Computed values

r2SCAN gives CsCl-type IrGa in Pm-3m an interband ε2 (3 eV) of 14 and an interband ε2 (5 eV) of 6.7. r2SCAN predicts that RbZn3F9 in P6/mmm has an interband ε2 (0.5 eV) of 11, an interband ε2 (0.75 eV) of 2.6, an interband ε2 (1 eV) of 2.9, an interband ε2 (1.25 eV) of 1.5, an interband ε2 (1.5 eV) of 0.27 and an interband ε2 (2 eV) of 1.4. r2SCAN predicts that orthorhombic LaLuNi2Al4 in Amm2 has an interband ε2 (0.5 eV) of 45, an interband ε2 (0.75 eV) of 23, an interband ε2 (1 eV) of 29, an interband ε2 (1.25 eV) of 31, an interband ε2 (1.5 eV) of 27 and an interband ε2 (2 eV) of 22. r2SCAN gives trigonal CaLaPt2As2 in P-3m1 an interband ε2 (0.5 eV) of 9.4, an interband ε2 (0.75 eV) of 17, an interband ε2 (1 eV) of 28, an interband ε2 (1.25 eV) of 23, an interband ε2 (1.5 eV) of 16 and an interband ε2 (2 eV) of 8.3.